According to PBEsol on r²SCAN+rVV10 geometries, anatase TiO2 with 2 Ga for Ti and 1 O vacancy in 16 formula units (lowest arrangement found, stress-free, space group P2/m, the ideal anatase cell's axes a ≤ b) (remark: not checked against measurements; its symmetry isn't settled) has a site-averaged aa component of the Ti Born effective charge tensor of 6.30 e, a site-averaged b-axis Born effective charge of titanium of 6.04 e, an average dynamical effective charge of titanium in the c direction of 5.53 e, a site-averaged aa component of the Ga Born effective charge tensor of 4.11 e, a site-averaged b-axis Born effective charge of gallium of 2.80 e and an average dynamical effective charge of gallium in the c direction of 3.80 e.
According to PBEsol on r²SCAN+rVV10 geometries, a rutile TiO2/HfO2 (001) superlattice (alternating 2 and 2 cation layers, zero stress, space group I-4, ideal rutile axes with a ≤ b) (remark: not checked against measurements; functionals give different space groups) has a site-averaged aa component of the Ti Born effective charge tensor of 6.22 e, a site-averaged b-axis Born effective charge of titanium of 6.22 e, an average dynamical effective charge of titanium in the c direction of 6.45 e, a site-averaged aa component of the Hf Born effective charge tensor of 5.41 e, a site-averaged b-axis Born effective charge of hafnium of 5.41 e and an average dynamical effective charge of hafnium in the c direction of 7.16 e.